Q: What does r²SCAN ΔSCF give for the Sr_Hf-v_O complex in m-hafnia (charge 0, on the O site with 3 Hf at 2.04 to 2.14 Å, atom: Sr with 7 O at 2.27 to 3.09 Å, part of the defect) (remark: such values missed their lab check, which had only other elements)?
A: The core-level Sr 3d binding-energy shift (relative to Sr on Hf's site at charge -2) is 1.51 eV, the initial-state part of the Sr 3d shift (relative to Sr on Hf's site at charge -2) is 1.48 eV and the final-state (screening) part of the Sr 3d shift (relative to Sr on Hf's site at charge -2) is 0.03 eV.

Task: estimate the r²SCAN ΔSCF on r²SCAN+rVV10 geometries result for an F atom (in FN; bonded to N, and to Mg of the surface) of reacted NF3 (split into FN (on Mg and O) and 2 × F (on Mg)) on bare MgO(100) (coverage 0.71 per nm²) (remark: its lab check passed, but had no case like this; other products may be lower; less sure, as electrons probably drifted into a level that the hole pulls down).
Answer: core-level F 1s binding energy (from the vacuum level of the adsorbate-free surface, calibrated to one measured line) 689.48 eV

Task: estimate the PBE0-D3(BJ)/SMD//B3LYP-D4 result for aqueous Ge-Si scission with HF as the etching species (Ge(SiH3)(OH)2-SiH3 cluster for SiGe) (microsolvated by 4 extra waters, 1 mol/L etchant, associative route, not the most favorable path found) (remark: this method missed its lab check; ωB97M-V's barriers for Ge and SiGe are far above those from measured etch rates).
Answer: Gibbs energy barrier at 25 °C (largest rise from the reactants or any minimum reached first) 146.0 kJ/mol

Q: What does rev-vdW-DF2 give for Mo(cyclo[C(CH2)CHCHCHCHCH])(PhMe) adsorbed on Mo(110) precovered with 9.1 O per nm² (simulation cell of 1.75 nm² in the surface plane) (remark: this method missed its lab check on clean surfaces)?
A: The formation energy (against Mo(s), CH4(g) and H2(g)) is 12.51 eV.

Q: What does RPBE give for W-Si divacancy in WSi2 (space group I4/mmm) (remark: the same calculation in r2SCAN missed its lab check on diffusion in compounds; a lower path may exist; uses lower magnetic states in which it wasn't relaxed; may not be converged with the cell's size)?
A: The activation energy of diffusion, formation plus migration (in the basal plane, stoichiometric crystal at 300 °C) is 6.98 eV and the activation energy of diffusion, formation plus migration (along c, stoichiometric crystal at 300 °C) is 8.37 eV.

Q: What does HISS give for the P_O defect in β-gallium(III) oxide (4-coordinate O site, mean O–Ga bond length 2.01 Å, spin-only moments 1 μB (charge +4) and 0 μB (charge +3)) (remark: it has rearranged away from the named sites; one charge is never the lowest (negative U); the same atoms are lower as another defect; an unsure charge correction; this method missed its lab check)?
A: The transition level above valence band (+4/+3) is 2.13 eV and the transition level below conduction band (+4/+3) is 3.27 eV.

Task: estimate the HSE06 on r²SCAN geometries result for an O atom (bonded to 1 In, 1 Ga and 1 Zn; 2.27 Å from the defect) at an O vacancy with one H 2.2 Å away (charge -1; as H on metal; the missing O was bonded to 1 In and 2 Ga; the metals nearest to the vacant site are Ga at 1.0 Å, Ga at 1.8 Å, In at 2.7 Å, In at 3.0 Å and Zn at 3.4 Å) in non-crystalline In–Ga–Zn oxide with [In]:[Ga]:[Zn] = 2:1:1 (remark: such values missed their lab check; a learned potential made the glass; metals trap two of the electrons, and in HSE06 such forms are almost never as stable as charge +1).
Answer: quadrupole coupling C_Q of ¹⁷O 2.00 MHz

Task: estimate the r2SCAN result for wurtzite AlN with 12.5% Be and 12.5% Ti on the cation sublattice (σ = 0, Al36Be6Ti6N48 SQS (one configuration), homogeneous P reversal, wurtzite → h-BN-like → inverted wurtzite) (remark: the same calculation in r2SCAN+rVV10 missed its lab check; real films switch at far lower fields).
Answer: intrinsic coercive field from the path's steepest slope (forward) 19.5 MV/cm and intrinsic coercive field from the path's steepest slope (backward) 19.8 MV/cm

Q: What does r²SCAN-D4/SMD//B3LYP-D4 with no outer waters give for the aqueous conversion of [Ge(C6H4NO2)(OH)3(H2O)] (distorted octahedral, singlet, ligand bound by 1 carboxyl O and 1 ring N) to [Ge(C6H4NO2)(OH)3] (trigonal bipyramidal, singlet, ligand bound by 1 carboxyl O and 1 ring N) (balanced by liquid water; ligand, in any protonation state: picolinate) (remark: not checked against measurements)?
A: The standard Gibbs energy change at 25 °C is -9.9 kJ/mol.

Q: What does RPBE give for an Au monomer on Cu(110) (remark: the same calculation in r2SCAN+rVV10 missed its lab check on barriers)?
A: The hopping diffusion barrier in the easiest direction is 0.339 eV, the hopping diffusion barrier in the second easiest direction is 0.785 eV and the barrier for exchange with a surface atom is 0.334 eV.

Q: What does DD-PBE0 on HSE06 geometries give for the Fe_Y defect in C-type yttria (charge 0, spin 5/2, on the Y site with 6 O at a mean 2.28 Å, about S6 symmetry, nucleus: Fe with 6 O at 2.12 to 2.13 Å, part of the defect and with the most spin) (remark: transition-metal guests' couplings missed their lab check; the orbital term is left out, and may be large)?
A: The isotropic ⁵⁷Fe hyperfine coupling a is -21.4 MHz and the axial ⁵⁷Fe hyperfine coupling b (A∥ = a + 2b) is -0.05 MHz.

Task: estimate the r²SCAN+rVV10 result for Hf0.5Zr0.5O2 (polar orthorhombic Pca2₁) doped with Tb on 18.8% of the cation sublattice and charge-balanced by vacancies on 4.69% of O sites (σ = 0, Hf13Zr13Tb6O61 SQS (one configuration), homogeneous P reversal through Pbcm, O anions traversing the metal planes) (remark: not checked against measurements; the polar phase is strongly distorted; a more distorted form of the stress-free polar phase is lower).
Answer: switching barrier 126.8 meV per formula unit, energy of the reversed state relative to the start, with the dopants left in place 38.9 meV per formula unit and spontaneous polarization (half the charge switched along c) 71.7 μC/cm²

Task: estimate the PBEsol on HSE06 geometries result for the Mg_Hf-W_Hf complex in ordered Hf0.5Zr0.5O2 (space group Pc, #7) (polar orthorhombic phase, Hf and Zr in alternate (001) planes, charge -1, spin 1/2, about C1 symmetry, nucleus: Mg with 6 O at 2.07 to 2.26 Å, part of the defect, 3.64 Å from the atom with the most spin) (remark: the sign means little, as η is near 1).
Answer: quadrupole coupling eQVzz/h of ²⁵Mg -4.46 MHz

Q: What does RPBE//rev-vdW-DF2 give for the surface reaction Pt(CH2CHCH2)2_ads → Pt(CH2CHCH2)_ads + CH2CHCH2_ads over Pt(111) (remark: this method puts whole depositions too far uphill)?
A: The reaction energy (each species adsorbed separately) is -0.28 eV.

Q: What does G0W0@ωB97X-D3(BJ)//ωB97X-D3(BJ) give for gaseous LaCl2(OiPr) (name: dichloro(isopropoxo)lanthanum) (remark: not checked against measurements)?
A: The binding energy of occupied level 19 (counted from the highest, with levels of like energy grouped) is 26.9 eV and the binding energy of occupied level 20 (counted from the highest, with levels of like energy grouped) is 30.5 eV.

Q: What does LAK on r²SCAN geometries give for an O atom (bonded to 1 In, 1 Ga and 2 Zn; to 2 In, 1 Ga and 1 Zn without the defect; 2.62 Å from the defect) at an O vacancy holding two H (charge 0; as two H on metals; the missing O was bonded to 2 In and 2 Zn; nearest metals In at 2.0 Å, Zn at 2.0 Å, Zn at 2.2 Å, In at 2.7 Å and Ga at 3.3 Å) in InGaZnO4 (amorphous, quench rate = 3 K/ps) (remark: such values missed their lab check; a learned potential made the glass)?
A: The quadrupole coupling C_Q of ¹⁷O is 3.49 MHz.

Task: estimate the HSE06 ΔSCF on r²SCAN geometries result for the Hf_Al-Si_Al complex in aluminum nitride (AlN) (charge 0, atom: N with 1 Si at 1.83 Å, 2 Al at 1.85 to 1.87 Å and 1 Hf at 2.10 Å, 1.8 Å from the defect) (remark: such values missed their lab check).
Answer: core-level N 1s binding-energy shift (relative to the perfect crystal) -0.23 eV

Q: What does r²SCAN+rVV10//rev-vdW-DF2 give for the reaction SiH3N(CH3)2* → SiH2N(CH3)2* + H* on Si-terminated PtSi(011) (axes b < a < c) precovered with 15.8 Si per nm² (simulation cell of 1.58 nm² in the surface plane) (remark: the same calculation in rev-vdW-DF2 missed its lab check on clean surfaces' barriers; the surface itself rearranges; the search may have missed a lower arrangement of the layer; it binds differently on the clean surface)?
A: The energy of the transition state less that on the clean surface, both relative to the gas is 0.88 eV.

Task: estimate the PW6B95-D3(BJ)//ωB97X-D3(BJ) result for the reaction of Pt(CH2CHCH2)2 with CH3SH to form Pt(CH2CHCH2)(CH3S) and CH3CHCH2 in the gas phase (remark: the same calculation in ωB97M-V missed its lab check on transition metals' reaction enthalpies).
Answer: reaction enthalpy at 298 K -14.4 kJ/mol

Q: What does rev-vdW-DF2 give for AlH(iPr-amd) adsorbed on Al/Cu-terminated θ-CuAl2(101) (iPr-amd: N,N'-diisopropylacetamidinate)?
A: The longest C-N bond length within the adsorbate is 1.46 Å and the Al-H bond length within the adsorbate is 1.71 Å.

Task: estimate the PBEsol + Landauer transport result for Ru at the Σ7 (321)[-111] symmetric tilt grain boundary in fcc Rh (substituting for Rh, 1.23 solute atoms per nm²) (remark: the same calculation in r2SCAN missed its lab check on pure metals' clean boundaries; may not be converged).
Answer: specific resistance added to the clean boundary's 0.013 fΩ m², specific resistance 0.520 fΩ m², mean electron reflection probability 54.4 % and Landauer conductance per area 1.047 ×10¹⁵ S/m²

Task: estimate the optB88-vdW//rev-vdW-DF2 result for the reaction TiCpCl3* → Ti(cyclo[CCHCHCHCH])Cl3* + H* on Al-terminated γ-TiAl(110) precovered with 17.5 Al per nm² (simulation cell of 1.37 nm² in the surface plane) (remark: the same calculation in rev-vdW-DF2 missed its lab check on clean surfaces' barriers; the barrier may be too low, as DFT didn't follow the whole path; the saddle is mainly another motion than the bond's breaking; it binds differently on the clean surface).
Answer: energy of the transition state less that on the clean surface, both relative to the gas -0.25 eV

Task: estimate the r²SCAN ΔSCF on r²SCAN+rVV10 geometries result for a C atom (in C8H19HfN2O2; bonded to 2 H, N and C; one of 2 alike) of the adsorbed product of the step O-Hf(NEtMe)3* + AcOH → O-Hf(NEtMe)2(OAc)* + HNEtMe (earlier: Hf(NEtMe)4 binds at O-H and loses NEtMe as HNEtMe) on α-cristobalite SiO2(101) with 4.9 single silanols per nm² (coverage 0.61 per nm²) (remark: not checked against measurements; the product may have lower forms).
Answer: core-level C 1s binding-energy shift (relative to C bonded to 2 H, N and C in gaseous Hf(NEtMe)4) -0.26 eV, initial-state part of the C 1s shift (relative to C bonded to 2 H, N and C in gaseous Hf(NEtMe)4) 0.33 eV and final-state (screening) part of the C 1s shift (relative to C bonded to 2 H, N and C in gaseous Hf(NEtMe)4) -0.59 eV

Q: What does ωB97M-V/SMD//B3LYP-D4 give for the aqueous-phase hydrolysis of the Ge-O linkage by H3O⁺ in the Ge(OH)3-OGe(OH)3 cluster representing GeO2 (A-type (associative) path, +1 explicit H2O, 1 M etchant) (remark: this method missed its lab check; with so few waters the barrier may be far off)?
A: The gas-phase electronic part of the Gibbs energy barrier at 25 °C is -111.6 kJ/mol, the continuum solvation part of the Gibbs energy barrier at 25 °C is 101.8 kJ/mol, the zero-point part of the Gibbs energy barrier at 25 °C is 11.7 kJ/mol, the thermal enthalpy part of the Gibbs energy barrier at 25 °C is -2.7 kJ/mol and the entropic (-TΔS) part of the Gibbs energy barrier at 25 °C is 51.4 kJ/mol.

Task: estimate the HSE06-D3(BJ)//r²SCAN+rVV10 with a CCSD(T) cluster correction result for the etch step (*Si)3Si(OH) + HF(g) + H2O(g) → (*Si)3SiF + H2O(g) + H2O(g) (HF replacing OH, with H2O as the proton's relay) on Si(111), with one OH on each top Si atom (1.15 nm² cell) (remark: r2SCAN+rVV10 missed its lab check on barriers; a higher saddle may lie on the way).
Answer: activation barrier (from the adsorbed state) 1.06 eV, transition-state energy (relative to the separated reactants) -0.41 eV, reverse barrier (from the adsorbed products) 0.95 eV and overall barrier (largest rise from any state to a later one, desorption included) 1.18 eV

Q: What does HSE06 on r²SCAN geometries give for a Zn atom (bonded to 4 O; to 5 O without the defect; 2.85 Å from the defect) at an O vacancy (charge +2; the missing O was bonded to 1 Ga and 3 Zn; nearest metals Zn at 1.7 Å, Ga at 2.3 Å, Ga at 2.6 Å, Zn at 2.8 Å and Zn at 2.8 Å) in amorphous In-Ga-Zn oxide (In:Ga:Zn = 1:3:6) (remark: such values missed their lab check; a learned potential made the glass; includes a lasting rearrangement of the glass; the sign means little, as η is near 1)?
A: The quadrupole coupling C_Q of ⁶⁷Zn is -21.7 MHz.

Task: estimate the PBEsol result for a single Pt adatom on Ge(100)-(2×1), with one H on each dimer atom (remark: the same calculation in r2SCAN+rVV10 missed its lab check on barriers; a lower site may have been missed; the adatom is metastable, as it's lower once it enters or rearranges the surface; it may sink or react before it hops; it has partly or wholly broken a bond of the surface).
Answer: hopping diffusion barrier in the easiest direction 0.380 eV

Task: estimate the r²SCAN-D4/SMD//B3LYP-D4 result for the aqueous cleavage of the Si-C bond of SiF3-CH2SiH3 (a cluster model of SiC or SiCO) by HF with H3O⁺ (3 additional explicit water molecules, 1 M preassociated etchant, associative pathway) (remark: this method missed its lab check).
Answer: Gibbs energy of the reactant complex relative to the separated reactants (25 °C) 29.3 kJ/mol, Gibbs energy of the first transition state relative to the separated reactants (Si-F forms and H transfer, 25 °C) 48.3 kJ/mol, Gibbs energy of the intermediate relative to the separated reactants (adduct, 25 °C) 36.8 kJ/mol, Gibbs energy of the second transition state relative to the separated reactants (Si-C breaks and H transfer, 25 °C) 139.3 kJ/mol and Gibbs energy of the product complex relative to the separated reactants (25 °C) -39.1 kJ/mol

Q: What does r²SCAN+rVV10 give for a surface O atom (bonded to 2 Zr, and to Si of the adsorbate; 0.1 Å above the adsorbate-free surface's top heavy atom) beside intact adsorbed SiF4 on clean m-ZrO2(-111) (θ = 0.75 nm⁻²) (remark: at best metastable, as a reacted form is lower)?
A: The shortest bond length O-Zr is 2.12 Å, the longest bond length O-Zr is 2.26 Å and the bond length O-Si (to the adsorbate) is 1.64 Å.

Task: estimate the r2SCAN result for the Si_i defect in dimolybdenum carbide (Mo2C) (space group Pbcn, #60).
Answer: Bader charge of Si 0.46 e, magnetic moment of Si 0 μB, relaxation volume 13.7 Å³, shortest Si-C distance 2.02 Å and shortest Si-Mo distance 2.29 Å

Task: estimate the dielectric-dependent range-separated hybrid r²SCAN result for a single fluorine adatom on a free-standing 2H-WS2 monolayer compressed biaxially by 2% (remark: such values missed their lab check).
Answer: transition level above valence band (+1/0) 0.75 eV, transition level below conduction band (+1/0) 2.38 eV, transition level relative to the vacuum level (+1/0) -5.61 eV, transition level above valence band (0/-1) 1.49 eV, transition level below conduction band (0/-1) 1.64 eV and transition level relative to the vacuum level (0/-1) -4.87 eV

Task: estimate the ωB97X-D3(BJ) result for the barrier-top structure of the gas-phase ligand exchange Hf(CH3O)4 + SiH3N(CH3)2 → Hf(N(CH3)2)(CH3O)3 + SiH3OCH3 (S = 0 pathway).
Answer: Hf-O distance (breaking bond) 3.60 Å, Hf-O Mayer bond order (breaking bond) 0.00, Si-N distance (breaking bond) 2.85 Å, Si-N Mayer bond order (breaking bond) 0.09, Hf-N distance (forming bond) 2.07 Å and Hf-N Mayer bond order (forming bond) 0.86